[HSE06 with spin-orbit coupling] LiYPb (F-43m): overall single-axis fraction of the CBM spin texture (HSE06) = 33 %, HSE06 lowest direct band gap minus fundamental band gap, both including spin–orbit coupling = 0.00 eV, valley splitting Δ_v of the valence band edge at the HSE06 level = 0.000 meV